First-principles data

RbMgAs (P4/nmm, No. 129) by PBEsol -> electron effective mass m* 0.13 m_e
RbCa2BO3Br2 (R32) by PBEsol -> electron effective mass m* 0.50 m_e
Mg₄GeSiO₈ (P3m1, No. 156) by TASK -> electron effective mass m* 0.54 m_e
TlNaCdSnS₄ (I4̄, No. 82) by r2SCAN -> electron effective mass m* 0.56 m_e
Rb₂PdAsP (P2₁/m, No. 11) by PBEsol (remark: doubtful) -> electron effective mass m* 0.61 m_e
BaMgTl2Cl6 (R-3) by GAM (remark: doubtful) -> electron effective mass m* 0.78 m_e
Ta₄Rh₄Ga₂BiSb (I4̄, No. 82) by r2SCAN (remark: doubtful) -> electron effective mass m* 0.30 m_e
CsKTe (P4/nmm, No. 129) by LDA -> electron effective mass m* 0.24 m_e
AlB₄N₅ (I4̄, No. 82) by BEEF-vdW -> electron effective mass m* 0.43 m_e
In4Se5S (Pm) by TPSS -> electron effective mass m* 0.15 m_e
AlInSSe2 (Cc) by LDA -> electron effective mass m* 0.18 m_e
CuIn₄AlTe₈ (P4̄2m, No. 111) by PBEsol+D3(BJ) -> electron effective mass m* 0.08 m_e
LiCuIn₂Se₄ (I4̄2m, No. 121) by TASK -> electron effective mass m* 0.19 m_e
TlCd2BO3BrCl (R3) by r2SCAN -> electron effective mass m* 0.76 m_e
lead metaniobate (C2/m, No. 12) by r2SCAN -> electron effective mass m* 1.00 m_e
BaTiN₂ (P4/nmm, No. 129) by TPSS (remark: doubtful) -> electron effective mass m* 0.26 m_e